HSE06 predicts that the (11-20) surface of Al3AsSb2 (P3m1) (4.2 Å film) has an E_vac − E_CBM of 3.51 eV.
SCAN predicts that a 2D sheet of Bi2Sb2Se3Te3 (remark: doubtful) has an E_vac − E_CBM of 4.82 eV.
Measurements on La2O3 (P-3m1) find an electron affinity of 1.9 eV. PBEsol gives a (0001)-oriented surface of hexagonal La2O3 (P-3m1, #164) (12.1 Å thick) an E_vac − E_CBM of 1.54 eV.
MS2 predicts that a (11-20)-oriented surface of BAlAsBi (R3m, #160) (7.9 Å thick) has an E_vac − E_CBM of 4.14 eV.
AM05 gives a (311)-oriented surface of alpha-Sn (12.0 Å thick hydrogen-passivated film) an E_vac − E_CBM of 4.16 eV.
Measurements on MoO3 (Pnma) find an electron affinity of 6.4 eV. HSE06@PBE predicts that a 2D sheet of MoO3-II (P2_1/m, #11) (1L) has an E_vac − E_CBM of 6.33 eV.
HSE06@PBE predicts that a (110)-oriented film of CdTe (~12 Å thick, outermost Te replaced by S) has an E_vac − E_CBM of 4.44 eV.
PBE gives a 2D sheet of WMoO4 (Cm, #8) (3L) an E_vac − E_CBM of 5.49 eV.
r²SCAN predicts that the (110) surface of YSc2In2N5 (C2/m) (9.4 Å film) has an E_vac − E_CBM of 3.17 eV.
r²SCAN gives a (010)-oriented surface of SnGe2C3 (Imm2, #44) (20.0 Å thick hydrogen-passivated film) an E_vac − E_CBM of 2.54 eV.
r²SCAN gives a (110)-oriented surface of NaAgCl2 (P4/mmm, #123) (11.0 Å thick) an E_vac − E_CBM of 3.19 eV.
vdW-DF-cx predicts that a (10-10)-oriented surface of MgZnSe2 (P6_3mc, #186) (7.1 Å thick) has an E_vac − E_CBM of 4.20 eV.
PBEsol gives the (100) surface of Sr4CuCoN4 (C2/m) (12.4 Å film) an E_vac − E_CBM of 1.92 eV.
HSE06@PBE gives a 2D sheet of BiSbTe3 an E_vac − E_CBM of 4.24 eV.
r²SCAN gives the (110) surface of GeSiC2 (I-42d) (11.1 Å film, hydrogen-capped) an E_vac − E_CBM of 2.60 eV.
PBEsol gives a (001)-oriented film of HfO2 (~10 Å thick, outermost O replaced by Se) an E_vac − E_CBM of 4.36 eV.